crystal  space group  system  functional  remark  substitution energy [eV]
rutile SnO2  P42/mnm  Be substituting for Sn, 1 in 16  r2SCAN  -  4.11
trigonal HfSnS4 (hafnium tin sulfide)  P3m1  Lu_Hf (site 1 of 2), 1/6 substitution  optB88-vdW  doubtful: it includes the strain energy of another functional's geometry  0.49
orthorhombic Al1 N1 O2 Zn2  Cmc21  Ga_Zn, 1/12 substitution  r²SCAN+D3(BJ)-ATM  -  0.83
4H-germanium  P63/mmc  Cl_Ge (site 2 of 2), 1/72 substitution  LDA  doubtful: it includes the strain energy of another functional's geometry  1.22
triclinic Hg5 Se1 Te5 Zn1  P1  Sb_Te (site 4 of 5), 1/15 substitution  r2SCAN  -  1.08
monoclinic S4 Sn3 Te4 Ti1  C2  Bi_Sn (next to 2 S and 4 Te), 1/6 substitution  PBEsol  -  0.31
tetragonal intermetallic RuIr2NiAl4  P4mm  Pt_Ir (14-fold site), 1/8 substitution  HSE06  -  0.36
TaNb2Ge2  P4/mbm  In substituting for Ge, 1 in 12  r2SCAN  -  1.57
orthorhombic intermetallic VMoPtNi  Pmmm  Nb_V, 1/8 substitution  PBEsol  -  0.04
trigonal intermetallic Pu2Ir  P31m  Cu_Ir (site 2 of 2), 1/9 substitution  PET-OMat-S (machine-learned potential)  -  1.68
BaLa2Co  R3m  Ru substituting for Co, 1 in 7  PET-OMat-S (machine-learned potential)  -  -0.38
cubic intermetallic CaMgGa2  Fm-3m  In_Mg, 1/8 substitution  r2SCAN  -  0.33